DFT results

Task: estimate the r2SCAN + Boltzmann transport with a constant mean free path result for Y6Pt13Al4 (Im-3m, #229) (after r2SCAN structural relaxation) (remark: not checked against measurements).
Answer: transverse orbital magnetoresistance ratio averaged over three axes for field times mean free path of 100 T nm 3.3 %, transverse orbital magnetoresistance ratio averaged over three axes for field times mean free path of 1000 T nm 63 %, orbital magnetoresistance with field parallel to current (average of three axes, B times mean free path = 100 T nm) 1.9 % and orbital magnetoresistance with field parallel to current (average of three axes, B times mean free path = 1000 T nm) 30 %